Computed values

Formula	Symmetry	Case	Method	Remark	Isotropic component of the ⁴⁵Sc hyperfine interaction [MHz]	b(⁴⁵Sc) (where A_∥ = a + 2b) [MHz]
HfO2	Pca21	Sc on Hf's site next to a vacancy of O, charge +2, spin 1/2, on the O site with 3 Hf at a mean 2.10 Å, about C1 symmetry, nucleus: Sc with 6 O at 2.05 to 2.26 Å, part of the defect, 2.26 Å from the atom with the most spin	hybrid DFT (HSE06)	transition-metal guests' couplings missed their lab check; the electron may be partly the host's own	-8.79	0.93